First-principles data

compound & space group & theory & remark & ΔE_f [eV atom⁻¹] \\
\hline
Al3IrTa2 & No. 194 & DFT (PBEsol) & - & -0.6 \\
SnAg2BeSe4 & No. 82 & r²SCAN+rVV10 & doubtful: it includes the strain energy of another functional's geometry & -0.4 \\